We ran HSE06 on r2SCAN geometries on an additional antimony atom in the amorphous SiO₂ matrix (in charge state 0, mean value across supercells) (remark: not checked against measurements; a learned potential made the glass) and found that its activation barrier for moving 10 Å from the ground-state site is 1.73 eV.
When an additional copper atom in the amorphous Ta₂O₅ matrix (in charge state +1, mean value across supercells) is calculated with DD-PBE0 on r2SCAN geometries (remark: not checked against measurements; a learned potential made the glass), the activation barrier for moving 10 Å from the ground-state site is 0.88 eV.
We ran HSE06 on r2SCAN geometries on an additional zinc atom in the amorphous Ta₂O₅ matrix (in charge state +2, mean value across supercells) (remark: not checked against measurements; a learned potential made the glass) and found that its activation barrier for moving 10 Å from the ground-state site is 1.41 eV.
When an additional magnesium atom in the amorphous MgAl₂O₄ matrix (in charge state +2, mean value across supercells) is calculated with r²SCAN (remark: not checked against measurements; a learned potential made the glass), the activation barrier for moving 10 Å from the ground-state site is 1.93 eV.
When an extra Li atom in amorphous La2Si2O7 (charge +1, mean over cells) is calculated with PBEsol on r2SCAN geometries (remark: not checked against measurements; a learned potential made the glass), the activation barrier for moving 10 Å from the ground-state site is 1.30 eV.
When an extra Al atom in amorphous SiO2 of low density (charge 0, mean over cells) is calculated with PBEsol on r2SCAN geometries (remark: not checked against measurements; the glass is a bond-switching model), the activation barrier for moving 10 Å from the ground-state site is 1.95 eV.
When La interstitial in a-SiBCN with 8% H (in charge state +1, mean value across supercells) is calculated with r²SCAN (remark: not checked against measurements; the glass is a bond-switching model; the guest binds to a flaw of the glass in some cells; a lower path may be missing), the activation barrier for moving 10 Å from the ground-state site is 3.32 eV.
We ran PBEsol on r2SCAN geometries on a-SiO₂ (1 OH : 6 Si) with a single Mg interstitial (in charge state +2, mean value across supercells) (remark: not checked against measurements; the glass is a bond-switching model; a lower path may be missing) and found that its activation barrier for moving 10 Å from the ground-state site is 1.71 eV.
We ran r²SCAN on an additional copper atom in the amorphous In₂O₃ matrix (in charge state +2, mean value across supercells) (remark: not checked against measurements; a learned potential made the glass) and found that its activation barrier for moving 10 Å from the ground-state site is 2.07 eV.
We ran PBEsol on r2SCAN geometries on an additional Al atom in F-doped silica glass (SiOF) with 7% F (in charge state 0, mean value across supercells) (remark: not checked against measurements; the glass is a bond-switching model; charge or spin leaves the guest in some cells) and found that its activation barrier for moving 10 Å from the ground-state site is 2.30 eV.
We ran r2SCAN+rVV10 on r2SCAN geometries on an extra Na atom in borophosphosilicate glass with three B and two P to 14 Si (charge +1, mean over cells) (remark: not checked against measurements; the glass is a bond-switching model) and found that its activation barrier for moving 10 Å from the ground-state site is 1.25 eV.
We ran DD-PBE0 on r2SCAN geometries on an additional aluminum atom in the amorphous La₂Si₂O₇ matrix (in charge state +3, mean value across supercells) (remark: not checked against measurements; a learned potential made the glass; a lower path may be missing) and found that its activation barrier for moving 10 Å from the ground-state site is 3.58 eV.